Simulation summary

Within r2SCAN+rVV10, NaLiInBr3 [P21/m] is found to have an electron mass (along b) of 0.42 m_e, an electron mass (at 2° from [101]) of 0.53 m_e and an electron mass (at 3° from [10−1]) of 1.8 m_e.
Within r2SCAN, rhombohedral Zr3Ni8In [R3m, No. 160] is found to have a net magnetic moment of 0.05 μB per atom.
Na3AlCr2S6 [C2/m] was studied in HSE06, where its calculated band gap equals 2.59 eV.
Within r2SCAN, the 193Ir Mössbauer spectrum of tetragonal RbOsIrP2 [I-4m2, No. 119] is found to have an isomer shift against Ir metal (Ir) of -0.30 mm/s.